We ran RPBE on Al on Ti's site next to a vacancy of Ti in alpha-Ti (space group P63/mmc) (in the lowest form on its migration path) (remark: a rival form or path lies close; the same calculation in PBEsol missed its lab check) and found that its Ω_rel is -8.7 Å3.
When an interstitial phosphorus atom in beta-Ga₂O₃ (lowest-energy structure on the migration pathway) is calculated with hybrid DFT (HSE06) (remark: not checked against measurements), the relaxation volume at charge +3, Fermi level at the top of the valence band is 23.3 Å3 and the relaxation volume for q = +3, EF at the CBM is 45.5 Å3.
We ran DFT (r2SCAN) on an interstitial hydrogen atom next to an interstitial fluorine atom in bixbyite In₂O₃ (space group Ia-3) (lowest formation energy configuration for each q) (remark: not checked against measurements) and found that its relaxation volume ΔV_rel of the 0 charge state is 9.8 Å3, its lowest (most negative or least positive) strain derivative of the formation energy among defect orientations, (001) biaxial tension, q = 0 is -124 meV/%, its biaxial strain coefficient of the defect formation energy ((001) plane, tensile positive), highest value over all orientations, charge state 0 is -89 meV/%, its minimum ∂E_form/∂ε over orientations, uniaxial tension along [110] with lateral relaxation, charge state 0 is -81 meV/% and its strain sensitivity of the defect formation energy under [110] uniaxial tensile stress, signed maximum over orientations (q = 0) is 1 meV/%.
We ran hybrid DFT (HSE06) on P on O's site in α-quartz SiO2 (space group P3221) (in its lowest form at each charge) (remark: not checked against measurements) and found that its relaxation volume at charge -1, Fermi level at the top of the valence band is 28.6 Å3, its relaxation volume for q = -1, EF at the CBM is 11.8 Å3, its dE_f/dε_∥ ((001) biaxial strain, tension positive, charge state -1, EF = E_VBM) is -117 meV/%, its minimum ∂E_form/∂ε over orientations, uniaxial tension along [100] with lateral relaxation, charge state -1, Fermi level at Ev is -79 meV/% and its formation energy change per unit tensile strain under [100] uniaxial stress, highest value over orientations, q = -1, EF at the valence band maximum is -43 meV/%.